Simulation summary

compound, symmetry, theory, result
Ac2NiReO6, "P2_1/c, no. 14", r2SCAN+U, calculated Eg (direct) 1.74 eV
Sr2YAgSe4, "Cmmm, no. 65", r2SCAN, magnetization M 0.0 μ_B/atom